Simulation summary

formula; system; functional; remark; result
Ga₂O₃ in the amorphous phase; "O atom (bonded to 3 Ga; 2.79 Å from the defect) at interstitial H (charge -1; as H on metal; nearest metals Ga at 1.6 Å, Ga at 2.0 Å, Ga at 2.7 Å, Ga at 2.8 Å and Ga at 3.2 Å)"; r2SCAN; "such values missed their lab check; a learned potential made the glass; usually not the lowest form at this charge"; "nuclear quadrupole coupling constant C_Q of ¹⁷O 7.05 MHz; quadrupolar asymmetry parameter ηQ 0.28"
amorphous In-Ga-Zn oxide (In:Ga:Zn = 4:1:1); "O atom (bonded to 2 In and 1 Ga; 2.60 Å from the defect) at an O vacancy (charge +2; the missing O was bonded to 2 In, 1 Ga and 1 Zn; nearest metals Ga at 2.3 Å, In at 2.3 Å, In at 2.5 Å, Zn at 2.7 Å and In at 3.6 Å)"; LAK on r2SCAN geometries; "such values missed their lab check; a learned potential made the glass; includes a lasting rearrangement of the glass"; nuclear quadrupole coupling constant C_Q of ¹⁷O 4.49 MHz